Calculated properties

AbC AcB-stacked antiparallel bilayer HfSe2, strain: +2% biaxial, stacking order: bottom → top, anions: uppercase by HSE06 on r²SCAN+rVV10 geometries (remark: not checked against measurements) → electrostatic potential offset Δφ of the upper layer relative to the lower (averaged over atomic positions) 31.3 mV
H-free amorphous silicon oxycarbide with 9 at.% C (Si42C10O64 model), reaction Si-C + NH3 → Si-NH2 + H-C of one molecule with one Si-C bond, at one 1.96 Å bond picked for a low product, with the attacked Si bonded to 3 O and 1 C, and the leaving C to 4 Si at angles of 105°, 106° and 127° to the bond, at the transition state by r²SCAN+rVV10 (remark: the glass is a bond-switching model; the highest of 3 saddles; a higher saddle may lie on the way) → wavenumber of the imaginary mode with the remaining glass immobilised 394 cm-1, internuclear distance r between the attacked silicon and the leaving carbon 3.15 angstrom, distance of the molecule's nitrogen atom from the attacked silicon atom 1.74 angstrom, separation of the migrating hydrogen from the molecule-derived nitrogen 1.16 angstrom, distance between the leaving-group carbon and the transferring hydrogen 1.85 angstrom